First-principles data

At the HSE06 on r²SCAN+rVV10 geometries level, Al/Ta co-substituted HfO2 (monoclinic, P21/c) with cation fractions of 6.25% and 6.25%, respectively (0% biaxial strain relative to the polar phase's (001) plane, lowest-energy orientation for this phase, one Hf28Al2Ta2O64 SQS cell) (remark: not checked against measurements) shows a relative energy with respect to the ferroelectric Pca2_1 film of -47.8 meV per formula unit. At the harmonic transition-state theory on optB88-vdW//rev-vdW-DF2 level, CHCHCCO* dissociation into CHCHC* and CO* on Ir(100) (remark: the same calculation in rev-vdW-DF2 missed its lab check on barriers) shows a log₁₀ of the forward rate constant k_f (s⁻¹) at 200 °C of 9.0, a log₁₀ of the forward rate constant k_f (s⁻¹) at 300 °C of 9.8, a log₁₀ of the forward rate constant k_f (s⁻¹) at 400 °C of 10.3 and a log10(k_rev/s⁻¹) at 300 °C, per site at unit coverages of 2.9.